Computed values

r²SCAN-L gives trigonal CsK₅P₂ (space group P3m1, No. 156) (lattice fixed to that of RbK₅P₂) a m$_e$* of 0.19 m₀. HSE06 gives BiBr$_6$CsSr (space group P$\bar{3}$1c) a m$_e$* of 2.43 m₀. AM05 gives Al$_2$LaO$_6$Sc (space group P4/mmm) (under +0.75% shear between [100] and [001]) a m$_e$* of 0.71 m₀. HSE06 predicts that H$_2$LuO$_2$S$_2$Y (space group Pm) has a m$_e$* of 1.26 m₀. r²SCAN+D3(BJ) gives C₅H₅ClIAs (space group P2₁/m, no. 11) (remark: doubtful) a m$_e$* of 1.66 m₀. r2SCAN predicts that LiLa2AgO2Te2 (space group P-4m2) has a m$_e$* of 0.86 m₀. rVV10 gives C$_{18}$H$_{14}$O$_2$Se$_2$ (space group P$\bar{1}$) (remark: doubtful) a m$_e$* of 1.11 m₀. r²SCAN+D3(BJ) predicts that AlNaSe$_2$ (space group I$\bar{4}$2d) has a m$_e$* of 0.24 m₀. LAK gives Ag$_2$MnO$_6$Se (space group R3) a m$_e$* of 0.50 m₀. revTPSS predicts that β-plumbous oxide (space group Pbcm) has a m$_e$* of 0.32 m₀. PBEsol predicts that ThSeF2 (space group Pmmn) (on the lattice of ThSF2) (remark: doubtful) has a m$_e$* of 1.47 m₀. LDA predicts that VPO$_5$ (oxovanadium(V) phosphate) (space group P4/nmm) (remark: doubtful: it relaxed to a cell whose proportions differ from the given one's by over 8%) has a m$_e$* of 1.76 m₀. PBEsol predicts that F$_2$NbO$_8$Sn$_2$V (space group Cm) (remark: doubtful) has a m$_e$* of 2.58 m₀. mTASK gives Bi$_4$Mg$_5$Sr (space group P$\bar{3}$m1) a m$_e$* of 0.29 m₀. mBEEF gives AlF$_6$Ir (space group R$\bar{3}$) a m$_e$* of 3.08 m₀. GFN1-xTB (tight binding) predicts that willemite-II Si3N4 (space group I-43d) has a m$_e$* of 0.76 m₀. Experimentally, Si3N4 (amorphous) has an electron mass of 0.5 m_e (film, approximate value).